Computed values

Crystal & Case & measured & Functional & Remark & Result \\
\hline
Cmcm Pd3S(110) on P212121 Ag2GeO3(011) & - & - & r2SCAN+rVV10 & this method failed a lab check: work of separation & work of separation (WoS) 1.88 J m⁻² \\
P4_2/n Zr3Si(110)/Ia-3 Gd2O3(110) stack & - & - & r2SCAN+rVV10 & - & minimum distance across the interface d_min 2.04 Å; dipole potential step across the interface 1.58 eV \\
Tl(0001) on InTaO4(010) (wolframite structure) & - & - & r2SCAN+rVV10 with HSE06 band edges & - & Schottky barrier height for electrons 1.94 eV \\
I4/mcm Zr2Si(101)/Cmc2_1 Ge2ON2(110) stack & - & - & r2SCAN+rVV10 & this method failed a lab check: work of separation & work of separation (WoS) 3.11 J m⁻² \\
monolayer HfSe2 on Ta(110) & - & - & r2SCAN+rVV10 & the sheet didn't stay whole & unrelaxed interfacial cleavage energy 2.526 J m⁻²; vertical distance between the monolayer and the surface 2.182 Å; contact work function 4.963 eV; ΔE_vac on adding the sheet -0.370 eV \\
YLu0.5Sc0.5O3–LaScO3 heterointerface on a (001) KNbO3 substrate & - & - & a dielectric-dependent hybrid with spin–orbit coupling & this method failed a lab check: barrier for electrons & band offset CBM(LaScO3) − CBM(YSc0.5Lu0.5O3) -0.717 eV \\
ZrOs contact to 6H-SiC(000-1) & - & - & DFT (r2SCAN) & - & interface energy per unit area 2.37 J m⁻² \\
F-43m CuCl(110) on I-42d CuInS2(110) & - & - & hybrid DFT (HSE06) & this method missed its lab check & band offset VBM(CuCl) − VBM(CuInS2) 0.12 eV; band offset CBM(CuCl) − CBM(CuInS2) 1.28 eV \\
P6_3mc AlN(11-20)/C2/c SnNb2O6(100) stack & - & - & r2SCAN+rVV10 & - & work of separation (WoS) 1.02 J m⁻²; minimum distance across the interface d_min 1.97 Å; dipole potential step across the interface 1.25 eV \\
interface between crystalline TiN and a-HfO2, interfacial oxygen 2 nm⁻² & - & - & r2SCAN with HSE06 band edges & a learned potential made the glass; doubtful & Schottky barrier height for holes 3.735 eV \\
HfSeS on PdS2 & - & - & r2SCAN+rVV10 with HSE06 band edges & this method failed a lab check: barrier for holes & band offset VBM(PdS2) − VBM(HfSeS) -0.093 eV \\
P-62m Pd2Si(11-21) contact to R-3c LaAlO3(0001) & - & - & r2SCAN+rVV10 with HSE06 band edges & this method failed a lab check: a barrier's change between two metals on one substrate & Schottky barrier height for electrons 0.99 eV; Schottky barrier height for holes 4.25 eV \\
bilayer NbSe2Br2 (group 12) & - & - & r2SCAN+rVV10 & this method failed a lab check: work of separation & reversible work of separation per unit interface area 0.234 J m⁻² \\
Pm-3m KNiF3(100) deposited on Amm2 BaTiO3(100) & - & - & r2SCAN+rVV10 with HSE06 band edges & - & band offset VBM(KNiF3) − VBM(BaTiO3) -1.91 eV; band offset CBM(KNiF3) − CBM(BaTiO3) 0.82 eV \\
Pm-3m NbIr3(110) on P-4m2 AlInP2(100) [zincblende (110)] & - & - & r2SCAN+rVV10 & - & minimum distance across the interface d_min 2.18 Å; dipole potential step across the interface -0.25 eV \\
interface between crystalline VN and a-Al2O3, interfacial oxygen 2 nm⁻² & - & - & DFT (r2SCAN) & a learned potential made the glass; this method failed its lab check & effective work function of the metal on the dielectric 4.854 eV \\
ZrAg contact to AlGaN2(0001) & - & - & DFT (r2SCAN) & - & interface energy per unit area 0.76 J m⁻² \\
Zr5Ge3 contact to AlGaN2(000-1) & - & - & DFT (r2SCAN) & - & interface energy per unit area 1.38 J m⁻² \\
crystalline PtRe on amorphous HfO2 with 7 O/nm² between them & - & - & DFT (r2SCAN) & a learned potential made the glass; this method failed its lab check & effective work function of the metal on the dielectric 5.966 eV \\
C2/m Ni3Sn4(001)/Ia-3 Mg3P2(100) stack & - & - & r2SCAN+rVV10 & this method failed a lab check: work of separation & work of separation (WoS) 1.42 J m⁻² \\
Fm-3m LaS(100) on Pnma Sb2S3(100) & - & - & r2SCAN+rVV10 with HSE06 band edges & this method failed a lab check: a barrier's change between two metals on one substrate & Schottky barrier height for electrons 0.55 eV; Schottky barrier height for holes 1.23 eV \\
P6_3/mmc AuSn(10-10)/Pmc2_1 AlInN2(010) [wurtzite (10-10)] stack & - & - & r2SCAN+rVV10 & - & minimum distance across the interface d_min 2.15 Å; dipole potential step across the interface 0.22 eV \\
Pm-3m FeCo(110)/P4/nmm SrTiN2(001) stack & - & - & r2SCAN+rVV10 & - & minimum distance across the interface d_min 1.97 Å; dipole potential step across the interface 3.26 eV \\
NiSi0.5Ge0.5(010)//Si0.5Ge0.5(001) interface, B on Ge/Si site & 1.62 × 10¹⁴ atoms per square centimeter & - & DFT (r2SCAN) & an idealized interface; this method failed its lab check & ΔE (substituting for Ge in bulk Si0.5Ge0.5, relative to the main interface site) 0.94 eV; ΔE (substituting for Si in bulk Si0.5Ge0.5, relative to the main interface site) 0.92 eV; energy change on moving the impurity from the main interface site to the Ge site in the 7th atomic layer of Si0.5Ge0.5 0.90 eV; E_rel (replacing Si, Si0.5Ge0.5 atomic layer 3, ref. main interface site) 0.66 eV; energy change on moving the impurity from the main interface site to the Si site in the first atomic layer of Si0.5Ge0.5 0.92 eV; energy change on moving the impurity from the main interface site to the Si site in the first atomic layer of NiSi0.5Ge0.5 0.00 eV \\
interface between Pt and a-Al2O3 & - & - & r2SCAN with HSE06 band edges & a learned potential made the glass; doubtful & Schottky barrier height for holes 2.876 eV \\
F-43m ScPdSb(110) deposited on I-42d ZnSnSb2(110) & - & - & r2SCAN+rVV10 with HSE06 band edges & - & band offset VBM(ScPdSb) − VBM(ZnSnSb2) 0.45 eV; band offset CBM(ScPdSb) − CBM(ZnSnSb2) 0.49 eV \\
ErSi contact to Si(100), with Ag segregation & - & - & DFT (r2SCAN) & - & interface energy per unit area 0.97 J m⁻² \\
Hf5Sn3 contact to Si(110) & - & - & DFT (r2SCAN) & - & interface energy per unit area 0.31 J m⁻² \\
MgB2 contact to Ga2AsP(001) & - & - & DFT (r2SCAN) & - & interface energy per unit area 0.33 J m⁻² \\
P_Si at the HfSi2(010)/Si(001) interface & 1.69 × 10¹⁴ atoms per square centimeter & - & DFT (r2SCAN) & the contact is strongly strained; an idealized interface; this method failed its lab check & ΔE (substituting for Si in bulk HfSi2, relative to the main interface site) 0.13 eV \\
F-43m InP(110) deposited on Fd-3m Ge(110) & - & the interface of Ge with InP: valence band offset = 0.64 eV (in size, photoemission) & r2SCAN+rVV10 with dielectric-dependent hybrid r2SCAN band edges & - & band offset VBM(InP) − VBM(Ge) -0.93 eV \\
Sb_As at the Al0.5Ga0.5As/GaAs(001) interface & 1.56 × 10¹⁴ atoms per square centimeter & - & hybrid DFT (HSE06) & - & ΔE (substituting for As in bulk GaAs, relative to the main interface site) 0.00 eV; E_rel (replacing As, GaAs atomic layer 3, ref. main interface site) 0.00 eV; energy change on moving the impurity from the main interface site to the As site in the first atomic layer of GaAs 0.07 eV; ΔE (substituting for As in bulk Al0.5Ga0.5As, relative to the main interface site) 0.13 eV \\